Calculated properties

Crystal, Space group, System, Method, Remark, Result, measured
boron phosphide, P-6m2, +1% biaxial strain in the (0001) plane, DFT (r2SCAN), -, me* 0.34 mₑ, "unstrained BP (zincblende, F-43m): electron mass = 0.67 m_e (300 K)"
rutile-type tungsten dioxide, -, -, DFT-LDA, without LO-TO splitting, highest Γ-point phonon frequency 776 cm^-1, -
LaPt5, P6/mmm, "+3% biaxial strain in the (0001) plane, other dimensions held", DFT (PBEsol), doubtful, N(E) within ~0.2 eV of EF 0.686 states/eV per atom, -
TaNb5N6, P-6m2, +1.2% biaxial strain in the (0001) plane, PW91, -, N(E) within ~0.4 eV of EF 0.226 states/eV per atom, -
In3AlN4, P3m1, -, SevenNet-l3i5+D3(BJ) (machine-learned potential), -, Voigt–Reuss–Hill shear modulus 57.23 GPa; VRH Young's modulus 151.4 GPa; C11 224.1 GPa; C12 111.6 GPa; C13 89.55 GPa; C33 253.7 GPa, -
Cs2MnNiI6, P-3m1, -, DFT (PBE), doubtful, harmonic mean of the directional hole effective masses 2.371 mₑ, -
In2Ga2P3Sb, Amm2, -, RPBE, doubtful: it includes the strain energy of another functional's geometry, formation energy -0.2 eV/atom, -
Pb2BeS2Se, P3m1, -, hybrid DFT (HSE06), -, computed band gap 0.3 eV, -
PdCo2NiSi8, C2/m, -, MACE-MPA-0 (machine-learned potential), -, compression modulus 165 GPa, -
InGaZnO4, R3m, -1.5% uniaxial strain along [0001], DFT-LDA, -, a-axis length 3.295 Å; c lattice constant 25.10 Å; D_calc 6.627 g/cm3; average nearest-neighbor distance ⟨dNN⟩ 1.954 Å; shortest bond length from In to its first coordination sphere 2.161 Å; d_max from In to its first coordination shell 2.171 Å, "InGaZnO4 (R-3m): density = 6.1 g/cm³ (single crystal, epitaxial film, X-ray reflectivity)"
ordered Hf0.5Zr0.5O2, Pc, +0.5% uniaxial strain along [100], MACE-MPA-0+D3(BJ) (machine-learned potential), -, cell volume per atom 12 Å³/atom, -
NiAs-type nickel(II) telluride, -, -, DFT (r2SCAN), doubtful, N(E) within ~0.2 eV of EF 0.548 states/eV per atom, -
Zr3Ti4N7, R3m, +1.5% uniaxial strain along [0001], DFT (PBE), -, ⟨ε⊥⟩ -0.422 %, -
hexagonal close-packed zinc, -, -, DFT (r2SCAN), -, N(E) within ~0.2 eV of EF 0.176 states/eV per atom; mean carrier speed at the Fermi energy 14.92 10⁵ m/s, -
TiSi2O6, C2, -, DFT (PBE), -, cell volume per atom 15 Å³/atom, -
Au2CuSn3, P6_3/mmc, -, PBE+SOC, -, N(E) within ~0.4 eV of EF 0.348 states/eV per atom, -